First-principles data

CHCO* → CHC* + O* on Ru(10-11) / harmonic transition-state theory on r2SCAN+rVV10//rev-vdW-DF2 (remark: the same calculation in rev-vdW-DF2 missed its lab check on barriers) / log10(k1/s⁻¹), forward step, T = 200 °C 3.8 / log10(k1/s⁻¹), forward step, T = 300 °C 5.4 / log10(k1/s⁻¹), forward step, T = 400 °C 6.5 / base-10 logarithm of the per-site reverse rate constant in s⁻¹ at 300 °C and unit coverages -3.6
amorphous In-Zn-O with In:Zn = 1:3, Zn atom (bonded to 5 O at 2.03 to 2.24 Å), undefected host, quenched structure no. 3 / LAK on r2SCAN geometries (remark: such values missed their lab check; a learned potential made the glass) / ⁶⁷Zn quadrupole coupling constant (C_Q) 18.3 MHz
CH3C adsorbed on Mo(321), surface cell area 1.11 nm² / rev-vdW-DF2 (remark: at best metastable in rev-vdW-DF2) / average formation energy per adsorbate with respect to CH4 and H2 gases, 12.6 adsorbates/nm² 1.89 eV
decomposition of adsorbed cyclic CH(SiH)CHCHCHCH to adsorbed cyclopentadienyl and adsorbed SiH on the silicon-terminated (011) surface of PtSi (axes ordered b < a < c) / optB88-vdW//rev-vdW-DF2 (remark: the same calculation in rev-vdW-DF2 missed its lab check) / ETS − EIS, with the adsorbed reactant as initial state 0.78 eV